DFT results

With r2SCAN+D3(BJ), we obtain for orthorhombic SbSF in Pnma a cell volume per atom of 18.7 Å³ per atom. Calculations on trigonal Ta2BaF6 in P-31m with DFT-PBEsol yield a calculated energy band gap of 0.49 eV.